Simulation summary

CO⁺ formation by elimination of neutral Mo(NH3) from gas-phase Mo(CO)(NH3)⁺
functional: ωB97M-V//ωB97X-D3(BJ)
remark: not checked against measurements; a ground state's spin is unsure
dissociation energy at 0 K: 10.16 eV

gas-phase dissociation BCl(NEt2)⁺ → B(NEt2) + Cl⁺
functional: ωB97M-V//ωB97X-D3(BJ)
remark: not checked against measurements
dissociation energy at 0 K: 10.66 eV